Computed values

compound, symmetry, method, remark, result, experiment
GaAlN2, R3m, PBEsol on HSE06 bands + SOC, -, "μ_h (⊥ c, 300 K) 83.69 cm²/Vs; mobility of holes in the c direction at 300 K 16.04 cm²/Vs; hole mobility at 300 K averaged over directions in the strained plane 83.69 cm²/Vs; out-of-plane hole mobility at 300 K (normal to the strain plane) 16.04 cm²/Vs", "Al0.5Ga0.5N (alloy, wurtzite, P63mc): hole mobility 2.7 cm²/(V s) (film, 2.2e+17 carriers per cm³, p-type, Mg-doped, on AlN/sapphire template)"
PdAsSe, P213, PET-OMAD-S (machine-learned potential), without LO-TO splitting, ω_max(Γ) 222 cm^-1, -